First-principles data

MgO, substitutional B impurity at the Mg site, net spin 1 μB at charge 0 and 0 μB at charge -1; DD-r2SCAN (remark: a lower electronic state was found; such values missed their lab check); optical ionization energy (vertical) for electron detrapping from charge -1 4.24 eV; photon energy of vertical emission on hole capture at charge -1, if radiative 4.38 eV
diamond-cubic Ge (Fd-3m), Bi on Ge's site next to C on Ge's site, net spin 1 μB at charge 0 and 0 μB at charge -1; r2SCAN (remark: one charge would lose its carrier to a band; such energies were too low in their lab check); optical ionization energy (vertical) for electron detrapping from charge -1 0.07 eV; photon energy of vertical emission on hole capture at charge -1, if radiative 0.37 eV
InGaZnO4 (P2/m), Li on Zn's site next to N on O's site, with its cations ordered, on the O site with 2 Ga + 2 Zn neighbours at a mean 2.03 Å, net spin 1 μB at charge -1 and 0 μB at charge -2; DD-r2SCAN (remark: the pair isn't bound at some charges; such values missed their lab check); optical ionization energy (vertical) for electron detrapping from charge -2 2.14 eV; photon energy of vertical emission on hole capture at charge -2, if radiative 1.95 eV
monoclinic HfO2, O monovacancy neighboring a substitutional Si impurity at the Hf site, on the O site with 3 Hf neighbours at a mean 2.08 Å, net spin 0 μB at charge -2 and 1 μB at charge -3, in a metastable form at charge -2; HISS (remark: it has rearranged away from the named sites; one charge is never the lowest (negative U); such values missed their lab check); optical ionization energy (vertical) for electron detrapping from charge -3 2.23 eV
β-Si3N4 (P6_3/m), substitutional C impurity at the Si site neighboring a substitutional Al impurity at the Si site, net spin 0 μB at charge -1 and 1 μB at charge -2; HISS (remark: the pair isn't bound at some charges; such values missed their lab check); optical ionization energy (vertical) for electron detrapping from charge -2 3.01 eV; photon energy of vertical emission on hole capture at charge -2, if radiative 3.61 eV
ZrHfO4 (Pc), substitutional La impurity at the Zr site, net spin 3 μB at charge +2 and 2 μB at charge +1; HSE06 (remark: the same atoms are lower as another defect; the spin is unsure; the host also self-traps holes; such energies were too low in their lab check); vertical absorption energy for exciting a valence band electron to the defect at charge +2 1.86 eV
ceria (CeO2) (Fm-3m), O monovacancy, net spin 1 μB at charge +1 and 2 μB at charge 0; DD-r2SCAN (remark: such values missed their lab check); optical ionization energy (vertical) for electron detrapping from charge 0 1.09 eV; photon energy of vertical emission on hole capture at charge 0, if radiative 2.51 eV
baddeleyite (ZrO2), N interstitial defect, net spin 1 μB at charge +4 and 0 μB at charge +3, in a metastable form at charge +3; HISS (remark: one charge is never the lowest (negative U); the host also self-traps holes; such values missed their lab check); vertical absorption energy for exciting a valence band electron to the defect at charge +4 3.30 eV